| Crystal | Symmetry | Case | Theory | Remark | Result |
|---|---|---|---|---|---|
| ordered Sc0.5Al0.5N | P4/nmm | (110) surface, 10.8 Å film | optB88-vdW | - | ionization potential 4.01 eV |
| Zr2Sn | - | (100) film, about 8 Å thick, with Al for the outermost Sn | DFT (r2SCAN) | - | work function 3.62 eV |
| AlC2CrTi4 | P-6m2 | - | HISS | - | density of states within about 0.2 eV of the Fermi level 0.352 states/eV per atom; spin polarisation near the Fermi level 30.09 %; largest spin moment on one atom 3.526 μB |
| GaMoO4 | I41md | (110) surface, 9.2 Å film | DFT (r2SCAN) | - | work function 5.31 eV |
| ordered Na0.5Li0.5BeP | P-3m1 | V(Na)⁰, 54-atom cell, from the pure elements | hybrid DFT (HSE06) | doubtful: it includes the strain energy of another functional's geometry | formation energy 2.64 eV |
| CdPb4S5 | Immm | (010) surface, 11.7 Å film | DFT (PBEsol) | - | ionization potential 4.27 eV |
| Al2N8Zn3Zr3 | Cm | Al(Zr)⁰ (site 1 of 2), 32-atom cell | DFT (PBEsol) | - | computed widest gap near the Fermi level 1.839 eV; computed gap between filled and empty levels 0.000 eV |
| KNaO | P3m1 | - | hybrid DFT (HSE06) | - | volume 19.3 Å³/atom |
| GaAlPSb | Cm | - | DFT (r2SCAN) | - | hole mass (harmonic mean over directions) 0.255 m_e |
| N3RhSr3 | P63/m | (0001) surface, 7.9 Å film | r²SCAN+SOC | - | work function 2.87 eV |
| Ca2GaIrO6 | C2/m | - | MACE-MPA-0 (machine-learned potential) | - | bulk modulus 148 GPa |
| TiMo3Se2Te6 | P3m1 | neutral Se vacancy (next to 3 Ti), 36-atom cell, from the pure elements | r²SCAN+rVV10 | doubtful: a reported test of magnetic order or of stability may not show what is said of it | formation energy 1.31 eV |
| BaGaSbF | P4/nmm | (100) surface, 7.2 Å film | DFT (r2SCAN) | - | surface energy 0.42 J/m2 |
| CaGa2N4Si | I-42m | - | hybrid DFT (HSE06) | - | formation energy -0.81 eV/atom |
| Al7As3P2Sb2 | R3m | V(Al)⁰ (site 4 of 7), 56-atom cell | DFT (r2SCAN) | doubtful: the moment doesn't fit the electron count, so bands are partly filled on this k-mesh | net spin moment of the cell 1.519 μB; largest spin moment on one atom 0.227 μB |
| TiAl2 | I41/amd | (001) surface, 12.1 Å film | DFT-LDA | - | work function 4.39 eV |